Simulation summary

crystal, system, functional, remark, +2/0 trap level above the valence band edge of amorphous ZrO2 [eV]
oxygen vacancy (V_O) close to the interface between amorphous ZrO2 and amorphous Al2O3, at a depth of 5.4 Å in amorphous ZrO2 from interface 1, r²SCAN, one site in one model; the glass itself may hold the carrier; a lower structure may be missing; the same calculation in HSE06 missed its lab check, 3.33